TASK gives O interstitial near the amorphous SiO₂/amorphous InGaZnO₄ interface (in the amorphous InGaZnO₄ layer, 5.7 Å away from interface 1, +2 state bound to 1 In + 1 O + 1 Zn, -2 state to 2 Ga + 1 In + 1 Zn) (remark: one site in one model; the defect moves or rebonds away from this site; its depth differs with its charge; the same calculation in HSE06 missed its lab check) an effective correlation energy U (negative for negative-U behavior), charge state 0 of 0.87 eV.
HISS gives C interstitial defect in the vicinity of the nitrided SiO₂/4H-SiC{0001} polar-face interface (5.5 Å into the amorphous SiO2 from interface 1, the Si face, (0001), of 4H-SiC against nitrided SiO2, bonded to 1 O + 1 Si at charge +2, bonded to 1 O + 2 Si at charge -1) (remark: one site in one model; includes a wider rearrangement of the stack; the defect moves or rebonds away from this site; the same calculation in HSE06 missed its lab check) an effective correlation energy U (negative for negative-U behavior), charge state 0 of 2.95 eV.
r2SCAN gives Si-on-Ga substitution near the SiO₂/polar GaN interfaces (3.3 Å deep in GaN from interface 1, the Ga-polar (0001) face of GaN in contact with SiO₂, 4-fold N coordinated) (remark: one site in one model; the same calculation in HSE06 missed its lab check) an effective correlation energy U (negative for negative-U behavior), charge state 0 of 0.74 eV.
TASK predicts that O interstitial near the amorphous HfO₂/amorphous SiO₂ interface (d = 3.4 Å from interface 2 into a-HfO₂, bonding: 2 O (q = +2), 4 Hf (q = -2)) (remark: one site in one model; includes a wider rearrangement of the stack; the defect moves or rebonds away from this site; the same calculation in HSE06 missed its lab check) has an effective correlation energy U (negative for negative-U behavior), charge state -1 of -1.10 eV.